InAlCl₆ in C2, 2D form, 2 layers / r2SCAN+D3(BJ) / VBM depth below vacuum: 8.30 eV
NiPtAl2O8 in Pmmm / BEEF-vdW / formation energy from the elements: -1.42 eV per atom
TiTa6W5 in Immm, neutral Ti-on-Ta antisite (next to 1 Ti and 7 W), 24-atom cell, from the pure elements / PET-OMAD-S (machine-learned potential) / defect formation enthalpy ΔHf: 0.25 eV
La₃B₄ in Immm / AM05 / density of states within about 0.2 eV of the Fermi energy: 0.671 states/eV per atom
Co₂₁B₆Ge₂ in Fm-3m, point defect Mn_{Co} (next to 12 Co), 1 in 21 / PBEsol+DMFT / largest lasting magnetic moment of any d shell in the paramagnetic regime: 1.699 μB / maximum equal-time d-shell moment: 2.644 μB
Fe2CoGe in F-43m, Al substituting for Ge, 1 in 8 / PBEsol+DMFT / largest lasting magnetic moment of any d shell in the paramagnetic regime: 2.499 μB / maximum equal-time d-shell moment: 2.715 μB
CoTiO3 in R-3, (0001) surface, 18.4 Å film / PBEsol / specific surface energy: 0.91 J/m2
antiperovskite Ca₃TlN, neutral point defect Ca_{Tl}, 40-atom cell / HSE06 (remark: doubtful) / density of states within about 0.4 eV of the Fermi energy: 0.466 states/eV per atom
K₂YSbTe₄ in P2/m, neutral point defect Sb_{Y}, 32-atom cell, from the pure elements / r2SCAN+rVV10 / defect formation enthalpy ΔHf: 4.24 eV
Ti₅Cu₃Al₂ in P3m1, neutral point defect V_{Al} (site 1 of 2), 40-atom cell, from the pure elements / r2SCAN / defect formation enthalpy ΔHf: 2.29 eV
Ag₂ZnGeS₄(110) surface in Pmn2₁, 10.2 Å film / PBEsol / VBM depth below vacuum: 5.56 eV
FePtCu₂(110) surface in P4mm, 7.6 Å film / MACE-MPA-0 (machine-learned potential) / specific surface energy: 1.67 J/m2
Mg₃Y₂Co₂ in Cmmm, neutral point defect Y_{Co}, 35-atom cell / GAM / density of states within about 0.4 eV of the Fermi energy: 0.821 states/eV per atom / spin polarization P close to the Fermi level: -19.73 % / total magnetic moment per cell: 6.523 μB / largest local magnetic moment (spin contribution): 1.381 μB
BaYAgS₂Se in Cmcm, neutral point defect V_{Se}, 36-atom cell, from the pure elements / r2SCAN / defect formation enthalpy ΔHf: 2.55 eV
BaScAuTe₃(110) surface in Cmcm, 12.5 Å film / HSEsol (remark: doubtful: the cells may differ in a second way, such as a distortion that only some of them made, so their differences needn't come from the stated change) / electron affinity: 3.70 eV
BaV2F6 in P-31m, (11-20) surface, 11.0 Å film / HSE06 (remark: not the ground state) / calculated E_gap: 2.69 eV